Calculated properties

crystal, system, method, remark, ΔrH(298 K) [eV]
the reaction Rh(C2H4)2(acac)(g) + 3/4 chd(g) → Rh(s) + 5/4 C6H6(g) + 2 C2H4(g) + 2 CO(g) + 11/4 H2(g), "acac: acetylacetonate, chd: 1,3-cyclohexadiene", CCSD(T) with measured sublimation enthalpies, -, 1.64
reaction Ru(CH3)Cp(CO)2(g) + 3 N2H4(g) → Ru(s) + 6 HCN(g) + 2 CO(g) + 7 H2(g), -, ωB97M-V with measured sublimation enthalpies, this method missed its lab check, 5.42
reaction Ti(C6H6)2(g) + 2 SiH3CH3(g) → TiSi2(s) + 7/3 C6H6(g) + 5 H2(g), -, ωB97M-V with measured sublimation enthalpies and rev-vdW-DF2's formation energy of the solid, this method missed its lab check, -1.24
overall reaction Mo(PF3)6(g) + 2 SiH4(g) = MoSi2(s) + 6 PF3(g) + 4 H2(g), -, ωB97M(2) with measured sublimation enthalpies and rev-vdW-DF2's formation energy of the solid, the same calculation in ωB97M-V missed its lab check, 1.22
reaction MoI4(g) + 4/3 SiH3CH3(g) → Mo(s) + 4/3 SiI3CH3(g) + 2 H2(g), -, ωB97M-V with measured sublimation enthalpies, this method missed its lab check, -3.17
reaction IrH(CO)4(g) + 4 O3(g) → Ir(s) + 4 CO2(g) + 1/2 H2(g) + 4 O2(g), -, ωB97M(2) with measured sublimation enthalpies, the same calculation in ωB97M-V missed its lab check, -16.75
overall reaction Ni(CO)4(g) + 2 SiH4(g) = NiSi2(s) + 4 CO(g) + 4 H2(g), -, ωB97M-V with measured sublimation enthalpies and rev-vdW-DF2's formation energy of the solid, this method missed its lab check, -0.60
"reaction TaI5(g) + 13/4 SiH3CH3(g) → TaSi2(s) + 5/4 SiI4(g) + 13/4 H2(g) + 13/4 CH4(g), per TaI5 consumed", -, ωB97M(2) with measured sublimation enthalpies and rev-vdW-DF2's formation energy of the solid, the same calculation in ωB97M-V missed its lab check, -2.32
reaction TiCpCl3(g) + 4 Al(CH3)3(g) + 13/2 H2(g) → Al3Ti(s) + AlCl3(g) + CpH(g) + 12 CH4(g), -, ωB97M(2) with measured sublimation enthalpies and rev-vdW-DF2's formation energy of the solid, the same calculation in ωB97M-V missed its lab check, -7.14
reaction 2 Rh(acac)(CO)2(g) + 11 AlH3(N(CH3)3)(g) → Rh2Al9(s) + 2 AlH2(acac)(g) + 11 N(CH3)3(g) + 4 CO(g) + 29/2 H2(g), acac: acetylacetonate, ωB97M(2) with measured sublimation enthalpies and rev-vdW-DF2's formation energy of the solid, the same calculation in ωB97M-V missed its lab check, -5.00
"reaction PtF6(g) + 5/2 SiH3N(CH3)2(g) → PtSi(s) + 3/2 SiF4(g) + 5/2 HN(CH3)2(g) + 5/2 H2(g), per PtF6 consumed", -, ωB97M-V with measured sublimation enthalpies and rev-vdW-DF2's formation energy of the solid, this method missed its lab check, -19.94
reaction 6 Al(C2H5)3(g) + Ru(CO)4(g) → RuAl6(s) + 9 C2H4(g) + 9 C2H6(g) + 4 CO(g), -, ωB97M(2) with measured sublimation enthalpies and rev-vdW-DF2's formation energy of the solid, the same calculation in ωB97M-V missed its lab check, 0.20
the reaction 3 Ir(EtCp)(cod)(g) + 5 SiH2Cl2(g) → Ir3Si5(s) + 3 cyclo[C(CHCH3)CHCHCHCH](g) + 3 CHCCCH(g) + 6 C2H2(g) + 21/2 H2(g) + 10 HCl(g), "cod: 1,5-cyclooctadiene", ωB97M(2) with measured sublimation enthalpies and rev-vdW-DF2's formation energy of the solid, the same calculation in ωB97M-V missed its lab check, 35.04